ReCoOsIr5 (P4/nmm, no. 129) by r²SCAN → calculated band gap Eg 0.00 eV
Li5SbS (R3m, no. 160) by r²SCAN → enthalpy of formation -0.96 eV atom⁻¹
CuBe3S4 (Pmm2) by r2SCAN+rVV10 → crystallographic density Dx 3.03 g/cm³, atomization energy per atom 4.46 eV atom⁻¹, Fermi-level density of states 0.303 per eV per atom
Ti4MoGeB2 (I4/mcm) by r²SCAN → volume 13.4 Å^3/atom
LaReSi (P4/nmm, no. 129), spin polarisation off by GGA-PBE → crystallographic density Dx 9.05 g/cm³, atomization energy per atom 5.95 eV atom⁻¹, Fermi-level density of states 0.80 per eV per atom
LuOBr (Pmmn, no. 59) by HSE06 → calculated band gap Eg 5.69 eV
NaMo3Te3 (P63/m) by r2SCAN+rVV10 → enthalpy of formation -0.49 eV atom⁻¹
FrBaCrF5 (I4/mmm) by r2SCAN+U+rVV10 → volume 18.4 Å^3/atom
FeNbI6 (C2, no. 5) by r2SCAN+U → volume 39.2 Å^3/atom
Bi2CoFeO6 (P4mm, no. 99), element: Li by r2SCAN+U → average Li binding energy at interstitial sites 2.12 eV atom⁻¹, average Li insertion potential vs. Li metal 2.12 V, relative volume change on filling with lithium 20.6 %, number of Li atoms inserted per formula unit 1, decomposition energy after filling with lithium (negative if stable) 96 meV per atom
LiAgCoF6 (Pc, no. 7) by r²SCAN → volume 11.9 Å^3/atom
ordered MgGe0.5Si0.5As2 (I-4, no. 82) by HSEsol → calculated smallest direct band-gap energy Eg,dir 1.79 eV, crystallographic density Dx 3.96 g/cm³, E_hull (compound itself excluded from the hull) 6 meV per atom
Ru2ZrAl (Fm-3m, no. 225) by r²SCAN → volume 15.3 Å^3/atom
BaFeF6 (C2/m, no. 12) by r2SCAN+U (remark: the magnetic order is undecided) → maximum on-site magnetic moment 3.29 Bohr magnetons, saturation magnetization 0.42 T, ferromagnetic stabilization energy relative to the lowest competing magnetic order 0.0 meV per magnetic atom
Ba2AsCl (Pnma, no. 62) by HSE06 → calculated smallest direct band-gap energy Eg,dir 1.68 eV
Sc3Co4Si4 (Immm), no spin by r²SCAN → crystallographic density Dx 5.27 g/cm³, atomization energy per atom 5.20 eV atom⁻¹, Fermi-level density of states 0.57 per eV per atom